Simulation summary

Q: What does r²SCAN+D3(BJ) give for an isolated sheet of rhombohedral antimony(III) telluride [R-3m, rhombohedral] (1 ML)?
A: The electron affinity (EA) is 4.13 eV.

Task: estimate the HSEsol result for a sheet of AsP [C2] (3 layers).
Answer: electron affinity (EA) 4.09 eV

Task: estimate the PBE+D3 result for the (110) surface of CdO [F-43m] (10.9 Å film).
Answer: electron affinity (EA) 5.02 eV

Task: estimate the PBE result for an isolated sheet of PtSSe2TeTi (remark: doubtful).
Answer: electron affinity (EA) 4.63 eV

Q: What does PBE give for the (110) face of 3C-silicon carbide [F-43m, cubic] (slab thickness 10.9 Å, H-passivated)?
A: The electron affinity (EA) is 3.26 eV.

Task: estimate the PW91 result for the (11-20) face of GaInN2 [R3m, rhombohedral] (thickness t = 8.5 Å).
Answer: electron affinity (EA) 4.52 eV

Task: estimate the HSE03 result for the (110) face of γ-copper iodide [F-43m, cubic] (thickness t = 18.9 Å).
Answer: electron affinity (EA) 2.80 eV
In experiments on CuI (F-43m), the electron affinity is 3 eV.

Task: estimate the HSE06@PBE result for an isolated sheet of zirconium oxysulfide [P3m1, trigonal] (N = 2 layers) (remark: doubtful).
Answer: electron affinity (EA) 2.38 eV